Within B2GP-PLYP-D3(BJ)//ωB97X-D3(BJ), gaseous Al(OH)(Me-amd)2 (name: bis(N,N'-dimethylacetamidinato)(hydroxo)aluminium) (remark: not checked against measurements) is found to have an ionisation energy (vertical) of 7.54 eV and an adiabatic IP of 7.10 eV.
Within ωB97M-V//ωB97X-D3(BJ), gaseous AsMe2(tBu) (name: (tert-butyl)dimethylarsine) is found to have an ionisation energy (vertical) of 8.24 eV and an adiabatic IP of 7.65 eV.
Within r²SCAN-D4//ωB97X-D3(BJ), gaseous S(OH)(OtBu) (name: (tert-butoxo)(hydroxo)sulfur) (remark: not checked against measurements) is found to have an ionisation energy (vertical) of 8.31 eV, an adiabatic IP of 7.70 eV, an adiabatic EA with rearrangement of the anion of 1.37 eV and a vertical detachment energy of the isomerized anion of 2.03 eV.
gaseous Pd(OH)(dmap) (name: (1-dimethylamino-2-propoxo)(hydroxo)palladium) was studied in PBE0-D3(BJ)//ωB97X-D3(BJ) (remark: not checked against measurements), where its ionisation energy (vertical) equals 7.67 eV, its EA (vertical) equals 0.81 eV, its adiabatic electron affinity E<sub>ea</sub> equals 1.43 eV and its vertical detachment energy of the anion equals 1.92 eV.